## a CuInP2S6-type monolayer of CuBiP2S6, uniform polarization reversal at fixed lattice
LDA results
remark: not checked against measurements
ferroelectric switching barrier: 162.97 meV per 10-atom cell

## a CuInP2S6-type monolayer of CuBiP2Se6, uniform polarization reversal at fixed lattice
r2SCAN results
remark: not checked against measurements
ferroelectric switching barrier: 99.79 meV per 10-atom cell